Computed values

| formula | space group | system | theory | remark | result |
|---|---|---|---|---|---|
| TiIrGe | P-6m2 | Sb substituting for Ge, 1 in 12 | r2SCAN+D3(BJ)+SOC | - | density of states N(E) averaged over approximately E$_F$ ± 0.4 eV 0.591 states/eV per atom |
| V2WMoTe8 | P3m1 | neutral Mo vacancy, 48-atom cell, from the pure elements | r2SCAN | doubtful: it includes the strain energy of another functional's geometry | defect formation energy 3.30 eV |
| SrIr2In2 | I4/mmm | Cd substituting for In, 1 in 10 | OFR2 | - | density of states N(E) averaged over approximately E$_F$ ± 0.4 eV 0.507 states/eV per atom |
| MnCo$_4$Ge$_6$(001) surface | I$\bar{4}$2m | 4.3 Å thick film | HISS | - | net spin moment 0.76 μB per atom |